DFT results

Within r²SCAN+rVV10, the Cs₆PbSe₄ (112̄0) surface (#186) is found to have a surface formation energy of 0.27 J/m^2. Zr₆Tc₅Au (#71) was studied in r2SCAN meta-GGA, where its magnetic moment equals 0.00 μB per atom. Within r2SCAN meta-GGA, the CaAuGa (201) surface (#62) is found to have a work function of 3.31 eV. Lu₂SiI₂ (#166) was studied in r²SCAN, averaged at 300 K, over all directions, where its average effective mass of holes equals 0.81 m_0.